Simulation summary

With r2SCAN ΔSCF, we obtain for a vacancy–Sc defect pair (VAl–ScAl) in aluminium nitride (charge -3, atom: Sc with 5 N at 1.94 to 2.65 Å, part of the defect) (remark: such values missed their lab check, which had only other elements) a Sc 2p BE shift referenced to the scandium-on-aluminum defect with charge 0 of -1.64 eV, a Sc 2p initial-state CLS vs. Sc_Al (q = 0) of -1.55 eV and a Sc 2p XPS shift due to final-state effects (referenced to scandium substituting for aluminum in the 0 charge state) of -0.09 eV.
With r2SCAN ΔSCF, we obtain for a Sc–Sc defect pair (ScZr–ScZr) in monoclinic zirconium oxide [P21/c, No. 14] (charge 0, atom: Sc with 7 O at 2.08 to 2.31 Å, part of the defect) (remark: such values missed their lab check, which had only other elements) a Sc 2p BE shift referenced to the scandium-on-zirconium defect with charge -1 of 0.30 eV, a Sc 2p initial-state CLS vs. Sc_Zr (q = -1) of 0.35 eV and a Sc 2p XPS shift due to final-state effects (referenced to scandium substituting for zirconium in the -1 charge state) of -0.05 eV.
With HSE06 ΔSCF on r2SCAN geometries, we obtain for an Y–Sc defect pair (YHf–ScHf) in ordered Hf0.5Zr0.5O2 [Pc, No. 7] (polar orthorhombic phase, Hf and Zr in alternate (001) planes, charge 0, atom: Sc with 7 O at 2.09 to 2.44 Å, part of the defect) (remark: such values missed their lab check, which had only other elements) a Sc 2p BE shift referenced to the scandium-on-hafnium defect with charge -1 of 0.10 eV.
Calculations on a Sc–N defect pair (ScSi–NC) in 4H-carborundum (4H polytype, charge 0, on the C site with 4 Si at 1.88 to 1.90 Å and the Si site with 4 C at 1.88 to 1.89 Å, atom: Sc with 3 C at 2.10 to 2.14 Å and 1 N at 2.11 Å, part of the defect) with PBEsol ΔSCF on r2SCAN geometries (remark: such values missed their lab check, which had only other elements) yield a Sc 2p BE shift referenced to the scandium-on-silicon defect with charge -1 of 0.88 eV.
Calculations on a Sc–Ca defect pair (ScGa–CaGa) in gallium mononitride (charge -1, atom: Sc with 4 N at 2.00 to 2.09 Å, part of the defect) with HSE06 ΔSCF on r2SCAN geometries (remark: such values missed their lab check, which had only other elements) yield a Sc 2p BE shift referenced to the scandium-on-gallium defect with charge 0 of -0.66 eV.